First-principles data

## Al3Sc (Pm-3m), randomly placed W atoms on Al sites, 12.0 per 100 lattice sites, or 16% of the Al sites
DFT (PBEsol) results
smallest nearest-neighbour separation between tungsten atoms: 2.47 Å
closest W···Sc contact: 2.76 Å
closest W···Al contact: 2.71 Å
smallest nearest-neighbour separation between scandium atoms: 3.93 Å
closest Sc···Al contact: 2.76 Å
smallest nearest-neighbour separation between aluminum atoms: 2.72 Å